Compound; Symmetry; Case; Theory; ΔHf [eV atom⁻¹]
Ga2AlAs3; Cm; Cm order with 50% unlike pairs; DFT-PBEsol; -0.35